PBEsol gives the (2 2 1) surface of Ta6AlSb (Pm-3) a surface energy σ of 2.20 J/m^2.